DFT results

At the r²SCAN+rVV10 level, triclinic C<sub>28</sub>H<sub>36</sub>O<sub>2</sub>S<sub>4</sub>Si<sub>2</sub> (space group P-1) shows a 1s orbital population per H atom (occupied states) of 0.6, a DOS-weighted average of E − E<sub>VBM</sub> over occupied H 1s states of -5.58 eV, a 3p orbital population per Si atom (occupied states) of 1.6, a DOS-weighted average of E − E<sub>VBM</sub> over occupied Si 3p states of -3.95 eV, a 2p orbital population per C atom (occupied states) of 2.9 and a DOS-weighted average of E − E<sub>VBM</sub> over occupied C 2p states of -5.42 eV.